DFT results

TiSnSSe3 (Pm), two-dimensional crystal, 1 ML; r2SCAN+SOC; density of states within about 0.2 eV of the Fermi energy 0.194 states/eV per atom
L12 MnPt3 (111) (Pm-3m), thickness t = 11.2 Å; PW91 (remark: doubtful); density of states within about 0.2 eV of the Fermi energy 0.851 states/eV per atom